Computed values

compound	symmetry	theory	calculated electronic band gap [eV]
Al2SeS	P-6m2	LDA	1.10
Pb4SSe3	No. 25	rev-vdW-DF2	0.31